Compound, Space group, Theory, Result
Ba₂Sn₃Ge₂, C2/m, r²SCAN, volume 31.6 Å³ per atom
CaAg6O8, Fm-3m, r²SCAN, states at the Fermi level 0.50 per eV per atom
U₂ReSi₃, P6₃/mmc, r²SCAN, field gradient Vzz (Re) -5.56 ×10²¹ V/m²; field gradient's asymmetry (Re) 0.00; quadrupole coupling size (Re) 261 MHz; highest NQR line (Re) 78.3 MHz; field gradient Vzz (Si) -4.42 ×10²¹ V/m²; field gradient's asymmetry (Si) 0.71
EuGeS₃, P1̄, r2SCAN+rVV10, nearest neighbours (Ge–S) 2.17 Å; nearest neighbours (Eu–S) 2.87 Å